PBEsol run on GeMgO₈Zn₅ in Immm finished: mean distance from Zn to its 6 nearest neighbours = 2.133 Å
HSE06 run on Co₃O₁₂Te₄Zn in P-1 (remark: not the ground state) finished: mean distance from Zn to its 6 nearest neighbours = 2.178 Å
PBEsol run on CdMg₄O₆Zn in Pm finished: mean distance from Zn to its 6 nearest neighbours = 2.126 Å, mean distance from Cd to its 6 nearest neighbours = 2.270 Å